Simulation summary

zinc-blende GaP in F-43m, O on P's site next to Si on Ga's site, charge 0
functional: DFT (r2SCAN)
Bader charge on a single Ga atom at 4.0 Å from the defect centre: 0.79 e
Bader charge on a single P atom at 4.4 Å from the defect centre: -0.81 e
Bader charge on a single Ga atom at 5.1 Å from the defect centre: 0.80 e
Bader charge on a single Ga atom at 5.7 Å from the defect centre: 0.79 e

zinc-blende gallium(III) arsenide in F-43m, No. 216, Mg_Ga–Si_As center, charge state 0
functional: DFT (r2SCAN)
mean Bader charge per atom for 3 Ga atoms lying 3.0 Å from the defect center: 0.49 e
mean Bader charge per atom for 3 As atoms lying 3.2 Å from the defect center: -0.94 e
mean Bader charge per atom for 2 Ga atoms lying 4.3 Å from the defect center: 0.67 e
mean Bader charge per atom for 3 As atoms lying 4.9 Å from the defect center: -0.63 e
mean Bader charge per atom for 3 Ga atoms lying 5.2 Å from the defect center: 0.66 e

wurtzite gallium(III) nitride, Li_Ga–S_N center, charge -1, atom: Ga with 3 N at 1.92 to 1.93 Å and 1 S at 2.22 Å, 2.2 Å from the defect
functional: DFT (r2SCAN)
ground-state Bader charge of Ga: 1.54 e
defect-induced change in the Bader charge on gallium: -0.07 e